Simulation summary

We ran DFT-r2SCAN on GdBeSi [P-6m2] and found that its density is 5.98 g/cm³, its energy relative to the most stable decomposition products is 5 meV atom⁻¹, its cohesion energy is 4.82 eV per atom and its total DOS at the Fermi energy is 0.48 per eV per atom.
We ran DFT-r2SCAN on Lu$_{3}$SbF$_{12}$ [R3, rhombohedral] and found that its density is 4.96 g/cm³, its energy relative to the most stable decomposition products is 100 meV atom⁻¹ and its cohesion energy is 5.44 eV per atom.
When RbFeBeAs$_{2}$ [Pmmn, orthorhombic] is calculated with r2SCAN+rVV10, the density is 4.66 g/cm³, the energy relative to the most stable decomposition products is 42 meV atom⁻¹, the cohesion energy is 3.54 eV per atom and the total DOS at the Fermi energy is 0.28 per eV per atom.
When FeCo2Pd [I-4] is calculated with DFT-r2SCAN, the density is 9.45 g/cm³, the cohesion energy is 4.53 eV per atom and the total DOS at the Fermi energy is 0.693 per eV per atom.